Computed values

| Crystal | Space group | Case | Functional | Remark | Substitution energy E_sub [eV] |
|---|---|---|---|---|---|
| BaCa2LaAg4 | R-3m | substitutional Sr on the Ba site, 1 of 4 replaced | r2SCAN+D3(BJ) | - | -0.2 |
| CsMgTlCl6 | P312 | substitutional S on the Cl site, 1 of 18 replaced | MACE-MPA-0+D3(BJ) (machine-learned potential) | - | 2.2 |
| rock-salt MnN | Fm-3m | Nb substituting for Mn, 1 in 16 | r2SCAN | not the ground state | -1.3 |
| TiMoAuAl | Pmmm | Hf substituting for Ti, 1 in 8 | r2SCAN+SOC | doubtful: it includes the strain energy of another functional's geometry | 0.3 |
| TaCuGa2 | P4/mmm | substitutional Hf on the Ta site, 1 of 8 replaced | r2SCAN+SOC | doubtful: it includes the strain energy of another functional's geometry | -0.9 |
| delta-Pd2Al3 | P-3m1 | substitutional Sn on the Pd site, 1 of 18 replaced | PBEsol | - | 2.9 |
| ZrIr2Ni | P4/mmm | substitutional Co on the Ni site, 1 of 8 replaced | PBEsol | - | 0.2 |
| MgPd2Ga | P63/mmc | substitutional Al on the Ga site, 1 of 8 replaced | optPBE-vdW | doubtful: it includes the strain energy of another functional's geometry | -0.4 |
| magnesium orthosilicate (Mg2SiO4) | P-3m1 | substitutional Br on the O site (site 1 of 2), 1 of 24 replaced | r2SCAN | - | 10.4 |
| Sc2RuZn4 | P4/nmm | substitutional Cd on the Zn site, 1 of 16 replaced | LDA | doubtful: it includes the strain energy of another functional's geometry | 0.5 |
| gamma-GaSe | R3m | Ru substituting for Ga (site 2 of 2), 1 in 14 | HSE06+D3(BJ) | doubtful: it includes the strain energy of another functional's geometry | 2.8 |
| Y4ScSe4 | I4/m | Lu substituting for Y, 1 in 16 | HSE06 | - | 0.4 |
| TaNbMo2S8 | Pmm2 | substitutional Bi on the Nb site, 1 of 4 replaced | BEEF-vdW | - | 4.4 |
| Sc2VRh5B2 | P4/mbm | substitutional Nb on the vanadium site, 1 of 4 replaced | SevenNet-l3i5 (machine-learned potential) | - | 0.0 |
| Sc4RuIr3 | I4/mmm | substitutional Hf on the Sc site, 1 of 16 replaced | PET-MAD-S 1.6 (machine-learned potential) | - | -0.3 |
| Cd4HgS3Se2 | Cm | substitutional Zn on the Cd site (next to 4 Se), 1 of 12 replaced | HSE06 | doubtful: it includes the strain energy of another functional's geometry | -0.3 |